Task: estimate the DFT-HSE06 result for BeAl2Se4 (space group I-4).
Answer: calculated E_gap 3.3 eV

Task: estimate the DFT-r2SCAN result for WTa3UC5 (space group R3m, rhombohedral).
Answer: volumetric mass density 14.70 g cm⁻³, ΔE vs. competing phases 75 meV per atom, crystal binding energy relative to isolated atoms 8.03 eV/atom and Fermi-level density of states 0.48 per eV per atom

Task: estimate the DFT-r2SCAN result for Ir2Co3Mn3Zr2 (space group R-3m, rhombohedral).
Answer: cell volume per atom 15 Å3/atom

Task: estimate the r2SCAN+rVV10 result for Bi6Ca3Te2Cl8 (space group R-3m, rhombohedral).
Answer: volumetric mass density 5.33 g cm⁻³, ΔE vs. competing phases 56 meV per atom and crystal binding energy relative to isolated atoms 3.47 eV/atom

Q: What does DFT-r2SCAN give for ReCaN3 (space group C2/c, monoclinic)?
A: The volumetric mass density is 5.76 g cm⁻³, the ΔE vs. competing phases is -49 meV per atom and the crystal binding energy relative to isolated atoms is 5.50 eV/atom.

Task: estimate the DFT-r2SCAN result for FeLiCs2O4 (space group I-4m2, tetragonal).
Answer: largest atom-resolved magnetic moment 2.07 μ_B, μ0M 0.00 T and ferromagnetic stabilization energy relative to the lowest competing magnetic order -1 meV per magnetic atom

Q: What does DFT-r2SCAN give for Fe3Mo2As (space group P6_3/mmc, hexagonal)?
A: The magnetization M is 0.0 Bohr magnetons per atom.

Q: What does DD-r2SCANH give for KH4BO4 (space group I-4, tetragonal)?
A: The bandgap difference (lowest direct − fundamental, DD-r2SCANH) is 0.31 eV.

Task: estimate the r2SCAN+U result for FeRb2O3 (space group Cmcm, orthorhombic).
Answer: cell volume per atom 20 Å3/atom

Task: estimate the DFT-r2SCAN result for Y2Mn5Co12 (space group R-3m).
Answer: magnetization M 1.9 Bohr magnetons per atom

Q: What does DFT-r2SCAN give for CaRhSi (space group P213)?
A: The volumetric mass density is 4.54 g cm⁻³, the crystal binding energy relative to isolated atoms is 4.85 eV/atom and the Fermi-level density of states is 0.77 per eV per atom.

Task: estimate the r2SCAN+rVV10 result for CsSnBr3 (space group P-1).
Answer: energy change ΔE on giving off solid Br 1.31 eV/atom and mass fraction released as Br in the first step 24.4 %

Task: estimate the r2SCANh result for HgBaO2 (space group C2/m, monoclinic).
Answer: magnetization M 0.0 Bohr magnetons per atom

Task: estimate the DFT-r2SCAN result for Cu2FeVO4 (space group P21/m).
Answer: magnetization M 0.0 Bohr magnetons per atom

In experiments on Li (Fm-3m), the density is 0.5445 g/cm³ (ccp, 78 K). In experiments on Li (Im-3m), the cohesive energy is 1.63 eV per atom (0 K).
Task: estimate the DFT-r2SCAN result for face-centered cubic lithium metal.
Answer: volumetric mass density 0.55 g cm⁻³, ΔE vs. competing phases -1 meV per atom, crystal binding energy relative to isolated atoms 1.58 eV/atom and Fermi-level density of states 0.47 per eV per atom

Task: estimate the DFT-r2SCAN result for IrReU2 (space group Pmm2, orthorhombic).
Answer: largest atom-resolved magnetic moment 0.94 μ_B, μ0M 0.01 T and absolute value of the spin polarization at EF 4 %

Task: estimate the r2SCAN+U+rVV10 result for MnCuBr4 (space group I-4, tetragonal).
Answer: magnetization M 0.7 Bohr magnetons per atom

Task: estimate the DFT-r2SCAN result for AuAgGd (space group Pnma, orthorhombic).
Answer: magnetization M 0.0 Bohr magnetons per atom

Task: estimate the DFT-r2SCAN result for tantalum diarsenide (TaAs2) (space group C2/m, monoclinic).
Answer: ΔHf -0.5 eV/atom

Q: What does DFT-r2SCAN give for CuSO4 (space group Cmcm)?
A: The calculated E_gap is 0.6 eV.

Q: What does r2SCAN+D4 give for lanthanum oxyiodide (LaOI) (space group P4/nmm, tetragonal)?
A: The E_exf per unit area is 12.1 meV Å⁻², the isolated-layer ionization energy IE (work function if metallic) is 6.89 eV, the 2D magnetization M2D of a freestanding layer is 0 μB per nm², the calculated minimum vertical gap of the isolated monolayer minus its band gap is 0.00 eV and the calculated band gap shift of the free-standing single layer relative to the bulk is 0.15 eV.

Q: What does r2SCAN+rVV10 give for HgPd2Sb2 (space group P6_3/mmc, hexagonal)?
A: The magnetization M is 0.0 Bohr magnetons per atom.

Q: What does r2SCAN linear response, Monte Carlo give for FeSmSrO4 (space group I4mm, tetragonal)?
A: The Néel point calculated by the linear-response method is 401 K.

Task: estimate the DFT-r2SCAN result for CsBeNbO4 (space group P63).
Answer: magnetization M 0.0 Bohr magnetons per atom